Crystal; Space group; Case; Functional; Remark; Formation energy [eV per atom]; expt.
Mg2LiY; P4/mmm; 1 + 1 superlattice; DFT-r2SCAN; -; -0.1; -
MnAsTe2; R-3m; 4 + 4 superlattice; PET-OMat-S (machine-learned potential); -; 0.0; -
MnSeS; #156; 3/3 SL; r²SCAN+rVV10; -; -0.8; -
LaPdAlGa; #38; 1/1 SL; r²SCAN-L; doubtful: it includes the strain energy of another functional's geometry; -0.8; -
K₂Ga₂O₂TeS; #25; 1/1 SL; SevenNet-0 (machine-learned potential); -; -1.2; -
Ba₄Mg₃Cd; #229; -; optB88-vdW; doubtful: it includes the strain energy of another functional's geometry; -0.2; -
Hf₂NiCu₃Al₂; #156; -; PET-OMat-S (machine-learned potential); -; -0.4; -
Au₃GaTe₂Se₂; #42; 1/1 SL; DFT-PBEsol; -; -0.1; -
In₄Bi; #164; -; DFT-r2SCAN; -; 0.1; -
HgGeBiSb; #81; 2/2 SL; DFT-r2SCAN; -; 0.1; -
AgAuIn₄; #127; 2/2 SL; DFT-r2SCAN; -; -0.1; -
Sr₂MnZnO₂SeS; #156; 1/1 SL; rSCAN; doubtful: it includes the strain energy of another functional's geometry; -2.1; -
NaLiCa₂Cl₆; #146; 2/2 SL; DFT-PBEsol; -; -2.2; -
AlB2-type TiB2; P6/mmm; -; DFT-HSE06; doubtful: it includes the strain energy of another functional's geometry; -1.2; formation enthalpy -70 kcal/mol, or -1.01 eV/atom (298 K)
ScRh₂NiC; #123; -; AM05; doubtful: it includes the strain energy of another functional's geometry; -0.4; -
Sc₂HfZrN₄; #123; 1/1 SL; optB88-vdW; doubtful: it includes the strain energy of another functional's geometry; -2.4; -
Pd₂Pt₂SiGe; #156; 2/2 SL; DFT-r2SCAN; -; -0.6; -
AuInGeS₄; #82; -; DFT (LDA); doubtful: it includes the strain energy of another functional's geometry; -0.4; -
ZrRu₂SiGe; #123; 1/1 SL; PET-OMAD-S (machine-learned potential); -; -0.6; -
MgHf2In; P4/mmm; -; PET-OMAD-S (machine-learned potential); -; -0.1; -
CoNiPdInSb; #25; 1/1 SL; GAM; doubtful: it includes the strain energy of another functional's geometry; -0.1; -
Co₂Zn₂SnGe; #8; 2/2 SL; DFT-r2SCAN; -; 0.0; -
FePtNiCu; #119; -; SevenNet-l3i5 (machine-learned potential); -; -0.2; -
Sr2VO3; P-3m1; -; DFT-r2SCAN; not the ground state; -2.6; -
Ta₆AlGa; #38; 1/1 SL; PET-OMAD-S (machine-learned potential); -; -0.1; -
Nb₆CoRh; #115; 2/2 SL; DFT-HSE06; -; -0.1; -
AgGa3AsPSe2; Pmm2; 3 + 3 superlattice; DFT-HSE06; -; -0.5; -
Pt2SnGeO2; Pc; 2 + 2 superlattice; LAK; doubtful: it includes the strain energy of another functional's geometry; -0.9; -
Ba2ScBiN6; P4/mmm; 1 + 1 superlattice; DFT-r2SCAN; doubtful; 0.4; -
BaAuSi; #187; -; DFT-HSE06; doubtful: it includes the strain energy of another functional's geometry; -0.6; -
TaNb₂Si₂; #127; -; TM; doubtful: it includes the strain energy of another functional's geometry; -0.8; -
Ga2AlBP3Sb; P3m1; 2 + 2 superlattice; MACE-MPA-0 (machine-learned potential); -; -0.1; -